Simulation summary

[r2SCAN+U] Na2TlPuBr8 (space group P2/m): Pu-site μ_spin magnitude (incl. SOC) = 4.62 μ_B
[r2SCAN meta-GGA] Pb2AuNpO8 (space group C2/m): Np-site μ_spin magnitude (incl. SOC) = 0.83 μ_B, spin contribution to the total magnetic moment with SOC = 0.99 μB per formula unit
[r2SCAN+rVV10] Na3PaTi2Te6 (space group C2/m): Pa-site μ_spin magnitude (incl. SOC) = 0.76 μ_B, Ti-site μ_spin magnitude (incl. SOC) = 1.30 μ_B, spin contribution to the total magnetic moment with SOC = 3.95 μB per formula unit
[r2SCAN meta-GGA] Fe2WAl (space group Fm-3m): Fe-site μ_spin magnitude (incl. SOC) = 1.85 μ_B